First-principles data

According to r2SCAN, MgIrSn₃ [No. 12] has an absorption cross section per unit volume of a small sphere in water from 400 to 700 nm of 12 μm²/μm³ and an absorption cross section per unit volume of a small sphere in water from 700 to 1350 nm of 4.8 μm²/μm³.
According to r2SCAN, CaNbRh₂ [No. 123] has a mean Bader basin volume V_Bader of Ca of 13.6 Å^3, a mean Bader basin volume V_Bader of Nb of 12.9 Å^3 and a mean Bader basin volume V_Bader of Rh of 23.5 Å^3.
At the r2SCAN level, YMgB₁₄ [No. 74] shows a real dielectric function ε_1(633 nm) of 5.9 and an imaginary part of the relative permittivity at 633 nm of 3.2.
According to HSE06, Ac₂CoPuO₈ [No. 2] has a calculated minimum direct band gap of 2.49 eV.
According to r2SCAN, HfPt₆Zn₅ [No. 65] has a calculated band-gap energy of 0.00 eV.
According to r2SCAN+SOC, TlAsBr₄ [No. 15] has a valence-band spin splitting of 0.00 meV, a valence-band linear Rashba/Dresselhaus spin-splitting coefficient of 0.00 eV Å, a spin splitting of the conduction band of 0.00 meV and a spin-splitting parameter α of the conduction band of 0.00 eV Å.
According to r2SCAN, Pd₄Au₅ [No. 71] has a real dielectric function ε_1(633 nm) of -8.3 and an imaginary part of the relative permittivity at 633 nm of 17.
At the r2SCAN level, ZnMn₃Cr₈S₁₆ [No. 160] shows a V_zz(Zn) of 0.026 ×10²¹ V/m², a zinc electric field gradient (EFG) asymmetry parameter of 0.00, an absolute value of the nuclear quadrupole coupling constant of zinc of 0.076 MHz and a highest nuclear quadrupole resonance frequency of zinc of 0.023 MHz.
At the r2SCAN+rVV10 shifted to the HSE06 gap level, FrAgPuSe₃ [No. 63] shows a n(0) of 2.79, a high-frequency dielectric constant ε_∞ of 7.76, a refractive index at 589 nm of 2.26, a long-wavelength Δn of 0.686, a Δn at 589 nm of 0.796 and a threshold energy for direct absorption of 1 per micrometer of 1.30 eV.
According to r2SCAN, CaPdCuGa [R3m] has a PDOS(E_F) of calcium 3d orbitals per eV per atom of Ca of 0.27, a PDOS(E_F) of palladium 4d orbitals per eV per atom of Pd of 0.22, a PDOS(E_F) of copper 3d orbitals per eV per atom of Cu of 0.11, a PDOS(E_F) of gallium 4s orbitals per eV per atom of Ga of 0.053 and a PDOS(E_F) of gallium 4p orbitals per eV per atom of Ga of 0.79.
At the r2SCAN+rVV10 level, Ca3BiP [P21/m] shows an n-type DOS effective mass of 0.22 m_0, an effective density of states in the conduction band at 300 K of 2.5e+18 cm⁻³, a ΔE to next CB of 0.37 eV, a valence-band hole effective mass of 0.43 m_0, a hole DOS mass m_dh of 2.1 m_0 and an effective density of states in the valence band at 300 K of 7.7e+19 cm⁻³.
According to r2SCAN+SOC, wurtzite CuI [No. 186] has a r2SCAN-calculated gap including spin-orbit effects of 1.63 eV. In the lab, CuI (F-43m) shows a band gap of 2.95 eV (298 K).